First-principles data

We ran r²SCAN, for one domain at 0 K on ZnO (F-43m) and found that its absolute value of the piezoelectric charge constant d_33 along the c axis is 0.0 pC/N.
When CaTe (F-43m, No. 216) is calculated with r²SCAN+rVV10, for one domain at 0 K, the absolute value of the piezoelectric charge constant d_33 along the c axis is 0.0 pC/N.
When Li2ZrWO6 (R3) is calculated with PBEsol, for one domain at 0 K, the absolute value of the piezoelectric charge constant d_33 along the c axis is 5.0 pC/N.
We ran r²SCAN, for one domain at 0 K on Mg2Zn3SeS4 (Cmc2_1, No. 36) and found that its absolute value of the piezoelectric charge constant d_33 along the c axis is 4.5 pC/N.